Calculated properties

| Crystal | Space group | System | Functional | Average volume per atom [Å³/atom] |
|---|---|---|---|---|
| ScInGaAlS6 | No. 146 | - | SevenNet-0+D3(BJ) (machine-learned potential) | 19.3 |
| Nb6AlGaC2 | No. 38 | +2% (010) biaxial strain | r2SCAN | 15.2 |
| Cs3NaTe4 | No. 71 | +0.8% strain applied along the [001] axis | HSE06 | 50.0 |
| Nb4Pt3Rh | No. 47 | - | PET-OMat-S (machine-learned potential) | 16.4 |